Simulation summary

DFT (r2SCAN) gives an extra Sn atom in hydrogenated amorphous carbon (a-C:H) with 36% H (charge +2, mean over cells' lowest sites) (remark: the glass is a bond-switching model; charge or spin leaves the guest in some cells) a net atomic charge of Sn from Bader analysis of 1.17 e and a total spin moment M_tot of 0.0 μ_B.
DD-PBE0 on r²SCAN geometries gives interstitial Sb in amorphous SiBCN containing 8% H (charge state 0, averaged over the lowest-energy site in each cell) (remark: not checked against measurements; the glass is a bond-switching model; the guest binds to a flaw of the glass in some cells; the glass settled further in some cells; an electronic state is unsure) an incorporation energy relative to an isolated Sb atom of -1.27 eV.
DFT (r2SCAN) predicts that an O atom (bonded to 1 Ga and 3 Zn; 3.53 Å from the defect) at interstitial H (charge -1; as a hydroxyl; nearest metals Zn at 2.4 Å, Ga at 2.4 Å, Zn at 2.4 Å, Zn at 2.6 Å and Ga at 3.2 Å) in amorphous gallium-zinc oxide (1:1 Ga:Zn) (remark: not checked against measurements; a learned potential made the glass; metals trap two of the electrons; includes a lasting rearrangement of the glass; without the cell's charged background, about 0.2 eV higher per unit of positive charge; with the core hole its sign may differ) has an initial-state O 1s binding energy relative to the average for oxygen in the defect-free film of -0.03 eV and an initial-state O 1s core-level binding energy shift relative to the same atom in the defect-free structure of -0.37 eV.
hybrid DFT (HSE06) gives a S-vacancy complex (S_{C}–V_{C}) in carbon (space group No. 227) (minimum-energy configuration at every charge state) a (-/2-) CTL above the VBM of 4.68 eV, a pressure coefficient of ε(-1/-2) − E_V of 11 meV/GPa and a pressure derivative of the (-1/-2) level depth below the conduction-band minimum of -5 meV/GPa.
PBEsol at r²SCAN's lattice predicts that an As–Be defect pair (As_{N}–Be_{i}) in gallium mononitride (charge +2, Cs symmetry, local vibrational mode: the 2nd highest of 7) (remark: may lie within the host's longitudinal optical band) has a harmonic frequency ω of 748 1/cm.
r²SCAN+rVV10 predicts that an N atom (in C16H40N4Ta, which has no bond to the surface; bonded to 2 C and Ta; one of 2 alike) of reacted Ta(NtBu)(NEt2)3 (turned into C16H40N4Ta (with H from the slab, with no bond to the surface)) on Si3N4(0001) (β phase, OH: 6.0 nm⁻², NH: 6.0 nm⁻²) (adsorbed at a surface density of 0.67 × 10¹⁴ per cm²) (remark: the surface is metastable, as it has a lower form; other products may be lower) has an interatomic distance between bonded N and C atoms of 1.47 Å, an interatomic distance between bonded N and Ta atoms of 1.99 Å and a z coordinate relative to the highest non-hydrogen atom of the slab without adsorbate of 4.1 Å.
harmonic transition-state theory on optB88-vdW//rev-vdW-DF2 gives the reaction Hf(HBr)N* → HfN* + HBr* on Hf/N-terminated HfN(100) (remark: the same calculation in rev-vdW-DF2 missed its lab check on barriers; freeing the products takes more than this barrier; a reactant or product has no intact minimum; further bonds break past the saddle) a log10 k_fwd (s⁻¹) at 200 °C of 9.9, a log10 k_fwd (s⁻¹) at 300 °C of 10.3 and a log10 k_fwd (s⁻¹) at 400 °C of 10.7.
HSE06 on r²SCAN geometries gives an O atom (bonded to 4 Zn; 3.07 Å from the defect) at an O vacancy holding two H (charge 0; as two H on metals; the missing O was bonded to 4 Zn; nearest metals Zn at 1.7 Å, Zn at 2.0 Å, Zn at 2.5 Å, Zn at 3.1 Å and Zn at 3.4 Å) in amorphous indium-zinc oxide (1:3 In:Zn) (remark: such values missed their lab check; a learned potential made the glass; includes a lasting rearrangement of the glass) a C_Q(¹⁷O) of 1.53 MHz.
r²SCAN+rVV10 gives an O atom (in C5O5W; bonded to C; 2.8 Å above the adsorbate-free surface's top heavy atom; one of 4 alike) of the adsorbed product of the step W(CO)6 → W(CO)5* + CO on α-Al2O3 (0001) (hydroxylated, bridging OH: 15.3 nm⁻²) (adsorbed at a surface density of 0.73 × 10¹⁴ per cm²) (remark: the product may have lower forms) an interatomic distance between bonded O and C atoms of 1.15 Å.
r²SCAN-D4//ωB97X-D3(BJ) gives an intermediate along the gas-phase pathway Si(OCH3)3(CH2CH2CH3) + Si(OH)(OSiH3)3 → Si(OH)(OCH3)2(CH2CH2CH3) + Si(OCH3)(OSiH3)3 (singlet, with both the old and the new bonds; second reactant: a molecular model of a lone silanol; surface modeled: silica) (remark: not checked against measurements) a ΔH(298 K) relative to separated reactants of 39.1 kJ/mol.
r²SCAN+rVV10 predicts that the etch step (*F)(*O)3ZnF → the surface without it + ZnF2(g) (ZnF2 leaving; once the site has reacted with 2 HF) on clean wurtzite ZnO(10-10) surface (1.34 nm² slab model) (remark: it's only for a move to another site; the saddle may be that of another motion) has a zero-point vibrational energy correction to the barrier of -0.01 eV.
CCSD(T)//ωB97X-D3(BJ) predicts that the exchange reaction YCl3(g) + Al(C2H5)3(g) → Y(C2H5)Cl2(g) + Al(C2H5)2Cl(g) (remark: not checked against measurements) has an enthalpy of reaction at 298 K of 46.8 kJ/mol.